Calculated properties

* C2 Ga1 Mo2 Ti1 (P6₃/mmc, #194), Li atom occupying a Ga lattice site, substitution level 1/8: HISS DOS near E_F (about ±0.4 eV) 0.311 states/eV per atom
* Au3 La2 Zn6 (P31m, #157), neutral La monovacancy, 33 atoms per supercell: HSE06 DOS near E_F (about ±0.4 eV) 0.466 states/eV per atom